Compound & Space group & Case & Method & Remark & Result \\
\hline
β-Si3N4(0001) with 6.0 NH2 and 6.0 NH per nm² & - & F atom (in F4H2MoN; bonded to Mo) of the adsorbed product of the step N-MoF5* + NH3 → N-MoF4(NH2)* + HF (earlier: MoF6 binds at N-H and loses F as HF), coverage 0.67 per nm² & r2SCAN ΔSCF on r2SCAN+rVV10 geometries & not checked against measurements; the product may have lower forms & initial-state part of the F 1s shift (relative to F bonded to Mo in gaseous MoF6) -5.09 eV \\
reaction Ni(dmap)2* → Ni(CH3N(CH2)CH2CH(CH3)O)(dmap)* + H* on Ni-terminated δ-Ni2Si(100) (axes b < a < c) & - & dmap: 1-dimethylamino-2-propoxide & rev-vdW-DF2 & this method puts whole depositions too far uphill & reaction energy (each species adsorbed separately) -0.54 eV \\
CsCl-type CdSr & - & r2SCAN structure & PBEsol + Boltzmann transport with a constant mean free path & not checked against measurements & transverse orbital magnetoresistance Δρ/ρ (averaged over three axes, with field times mean free path at 100 T nm) 1.5 %; transverse orbital magnetoresistance Δρ/ρ (averaged over three axes, with field times mean free path at 1000 T nm) 34 %; longitudinal orbital magnetoresistance Δρ/ρ (averaged over three axes, with field times mean free path at 100 T nm) 0.54 %; longitudinal orbital magnetoresistance Δρ/ρ (averaged over three axes, with field times mean free path at 1000 T nm) 10 % \\
bare monoclinic HfO2(001) & - & F atom (in F5W; bonded to W, and to Hf of the surface; F-W 2.12 Å, F-surface Hf 2.10 Å) of reacted WF6 (split into F5OW (with O from the slab, on Hf) and F (on Hf)), coverage 0.95 per nm² & r2SCAN ΔSCF on r2SCAN+rVV10 geometries & its lab check passed, but had no case like this; the surface is metastable, as it has a lower form; other products may be lower & core-level F 1s binding energy (from the vacuum level of the adsorbate-free surface, calibrated to one measured line) 691.64 eV \\
gas-phase DI process e⁻ + V(OH)$_3$ → 2e⁻ + V(OH)$_2$⁺ + OH & - & - & B2GP-PLYP-D3(BJ)//ωB97X-D3(BJ) & not checked against measurements & thermochemical threshold energy at 0 K 11.44 eV \\
CH$_4$ adsorbed at the a-SiO$_2$ surface with an F density of 4.1 per nm² & - & coverage 0.69 per nm², intact & rev-vdW-DF2//r2SCAN+rVV10 & not checked against measurements; one small patch, and a learned potential made the glass; the surface is metastable, as it has a lower form & adsorption energy (negative if bound) -0.19 eV \\
hydroxylated rutile SnO$_2$(110) (4.7 terminal OH nm⁻², 4.7 bridging OH nm⁻²) & - & reaction O-GaMe2* + H2O → O-GaMe(OH)* + CH4 (co-reactant's ligand exchange; following O-H* + GaMe3 → O-GaMe2* + CH4; the grafted Ga is bonded to one O and one OH of the surface), 1.29 nm² cell & HSE06-D3(BJ)//r2SCAN+rVV10 & r2SCAN+rVV10 missed its lab check on barriers; sensitive to the slab's thickness & activation barrier (from the adsorbed state) 1.37 eV; transition-state energy (relative to the separated reactants) 0.59 eV; reverse barrier (from an intermediate) 2.12 eV \\
pristine anatase TiO$_2$(101) & - & surface Ti atom (bonded to 5 O, and to Cl of the adsorbate; 0.6 Å below the adsorbate-free surface's top heavy atom) beside the adsorbed product of the step MoO2Cl2 → MoO2Cl* + Cl*, coverage 0.86 per nm² & r2SCAN on r2SCAN+rVV10 geometries & the product may have lower forms & Bader charge of Ti (ground state) 2.27 e; Bader charge of Ti (with the core hole, counting its charge) 2.05 e \\
AlN & No. 186 & ordered alloy with Sc on 1 of 8 Al sites, wurtzite structure, neutral Al7ScN8 cell of symmetry P3m1, in shear on (10-10) along [-12-10], other stresses relaxed & HSE06 on r2SCAN geometries & not checked against measurements; earlier instabilities weren't tested & ideal shear strength (estimated at r2SCAN's peak strain) 13.4 GPa \\
orthorhombic (Pca2_1) Hf$_{0.5}$Zr$_{0.5}$O$_2$(001) ferroelectric capacitor with Ru(0001) electrodes at zero bias & - & 8 cation planes thick, ordered alloy, hcp Ru strained to fit the film, abrupt single-domain model, polarization counted from cubic fluorite & TASK on r2SCAN+rVV10 geometries & not checked against measurements; the electrode is strained by up to 5.9% & out-of-plane electric field in the film (negative if it opposes the polarization) 1.6 MV/cm \\
cyclo[C(CHC)CH(O)CHCCHCH]* + O* → cyclo[C(CHC)CH(O)CHCCCH]* + OH* on Ru(10$\bar{1}$1) & - & - & r2SCAN+rVV10//rev-vdW-DF2 & the same calculation in rev-vdW-DF2 missed its lab check & activation barrier from the separately adsorbed reactants 1.98 eV \\
low-density amorphous InGaZnO$_4$ (4.75 g/cm³) & - & O atom (bonded to 2 In and 2 Zn; 2.55 Å from the defect) at an O vacancy holding one H (charge +1; as H on metal; the missing O was bonded to 2 In and 1 Ga; nearest metals Ga at 1.7 Å, In at 2.0 Å, In at 2.4 Å, Ga at 3.3 Å and Zn at 3.8 Å) & r²SCAN & such values missed their lab check; a learned potential made the glass & quadrupole coupling C_Q of ¹⁷O 3.70 MHz; field-gradient asymmetry η 0.44 \\